PBE+D3(BJ) run on Mo2SeTe3 (space group Pm) finished: E_f = -0.32 eV per atom
DFT (PBE) run on Nb3W3Zn4 (space group Amm2) finished: E_f = 0.18 eV per atom
DFT (PBEsol) run on Pt3PdGeSi3 (space group Pm) finished: E_f = -0.66 eV per atom
r2SCAN+D4 run on lithium bismuthate (space group R-3c) (remark: doubtful: it includes the strain energy of another functional's geometry) finished: E_f = -1.40 eV per atom